- LN-type zinc tin trioxide: PBEsol hole effective mass (harmonic mean over directions) 2.216 m_e
- Sn4TeS7 [P3m1, trigonal], (0001)-plane biaxial strain: +1.5%: r2SCAN-L (remark: doubtful) hole effective mass (harmonic mean over directions) 0.603 m_e
- C4H20Cl6Ir2O6 [P-1, triclinic], (001)-plane biaxial strain: +1.6%: r2SCAN+D3(BJ) (remark: doubtful) hole effective mass (harmonic mean over directions) 6.938 m_e
- WMo3Se8 [P-6m2, hexagonal], (0001)-plane biaxial strain: -1%: GFN1-xTB (tight binding) (remark: doubtful: it relaxed to a cell whose proportions differ from the given one's by over 8%) hole effective mass (harmonic mean over directions) 0.946 m_e, strain energy 2.073 meV/atom, mean in-plane stress σ_∥ (positive = tensile) -1.715 GPa
- monoclinic benzene (C6H6) [P21/c]: LDA (remark: doubtful) hole effective mass (harmonic mean over directions) 2.164 m_e
- H8TiN2F6 [P-3m1]: r2SCAN+D3(BJ) (remark: doubtful) hole effective mass (harmonic mean over directions) 4.927 m_e
- BaAl2TiO6 [R32, rhombohedral]: LDA hole effective mass (harmonic mean over directions) 1.004 m_e
- SrPtS2O [Cmcm, orthorhombic]: rMS-RPBEl hole effective mass (harmonic mean over directions) 2.064 m_e
- Sc5GaN6 [C2/m, monoclinic], (001)-plane biaxial strain: +2%: r2SCAN hole effective mass (harmonic mean over directions) 0.423 m_e, strain energy 12.96 meV/atom, mean in-plane stress σ_∥ (positive = tensile) 9.306 GPa
- GeTeF6 [R-3, rhombohedral], at a pressure of 5 GPa: mTASK hole effective mass (harmonic mean over directions) 0.486 m_e
- C2H6Cl5TaTe [Cmc2_1, orthorhombic], at a pressure of 4 GPa: r2SCAN+rVV10 hole effective mass (harmonic mean over directions) 1.262 m_e
- In2Ga2GeO8 [C2/m, monoclinic], -3% biaxial strain in (001), no Poisson relaxation: PBEsol+D3 (remark: doubtful) hole effective mass (harmonic mean over directions) 5.091 m_e
- BaSr3SeTe3 [Amm2, orthorhombic]: r2SCAN hole effective mass (harmonic mean over directions) 0.424 m_e
- KCdCO3F [P-6m2, hexagonal]: r2SCAN (remark: doubtful) hole effective mass (harmonic mean over directions) 5.736 m_e
- LiHg2InSe2S2 [P-4, tetragonal], +2% biaxial strain in (001), no Poisson relaxation: PBEsol hole effective mass (harmonic mean over directions) 0.245 m_e, strain energy 5.393 meV/atom, mean in-plane stress σ_∥ (positive = tensile) 1.738 GPa
- MgCd3S2TeSe [Pm, monoclinic]: PBEsol hole effective mass (harmonic mean over directions) 0.281 m_e